DFT results

1. barium lead chloride (BaPbCl₄) (P4/mmm), (101)-oriented surface, d_slab = 8.2 Å: rSCAN electron affinity χ 3.4 eV
2. YNiZn3 (P21/m), (010) surface, 8.0 Å film: LDA electron work function 4.0 eV
3. MgHgPbSiP₄ (I4̄): r2SCAN conduction-band effective mass 0.42 m_0
4. magnesium platinum palladium antimonide (MgPt₄PdSb) (P4/mmm), neutral Pd-on-Sb antisite defect (Pd_Sb), 28-site supercell: PBEsol D(E) averaged from about 0.4 eV below to about 0.4 eV above E_F 0.688 states/eV per atom
5. calcium tin telluride (Ca₄SnTe₅) (I4/mmm): PBEsol median photon energy hν for optical transitions 3.484 eV
6. Zn₂GeTe₄(101) (I4̄2m), d_slab = 21.3 Å: WC theoretical bandgap energy 0.9 eV
7. zirconium molybdenum nitride (Zr₂MoN₃) (C2/m), (100)-oriented surface, d_slab = 5.7 Å: BEEF-vdW (remark: doubtful: it includes the strain energy of another functional's geometry) γ_surf 2.2 J/m^2
8. tantalum tungsten nitride (TaW₃N₄) (C2): r²SCAN+SOC cell volume per atom 10 Å³/atom
9. MgPd2Au5 (Pbam), neutral Pd vacancy, 32-atom cell: r2SCAN mean outward NN displacement Δr around the defect -0.030 Å, maximum host-atom displacement 0.059 Å
10. zirconium oxide (Zr₂O) (P3̄1m): BEEF-vdW (remark: doubtful: the average over energy may be far from the value at the Fermi level itself, and can even change the other way) D(E) averaged from about 0.4 eV below to about 0.4 eV above E_F 0.517 states/eV per atom
11. Ag2B2SSe3 (C2), (100) surface, 9.0 Å film: vdW-DF-cx electron affinity χ 3.8 eV
12. K₂LaO₆At(110) (Fm3̄m), d_slab = 6.1 Å: r2SCAN electron affinity χ 4.3 eV
13. Rh3Ga (Pm-3m), (311) surface, 11.4 Å film: r2SCAN electron work function 4.8 eV
14. indium manganese titanium sulfide (InMnTiS₃) (Cmcm), neutral interstitial In (Inᵢ), 36-site supercell: PBEsol+DMFT (remark: not the ground state) highest long-lived on-site d-electron moment in the paramagnetic (PM) phase 2.974 μB, largest equal-time local magnetic moment of any d shell 3.267 μB
15. CaMg₂Au₂ intermetallic (I4/mmm), Sr replacing Ca (Sr_Ca), sublattice concentration 1/5: PBEsol ΔE_sub 0.0 eV
16. Ce3SnS8 (Pm-3m): SevenNet-0 (machine-learned potential) bulk elastic modulus 69 GPa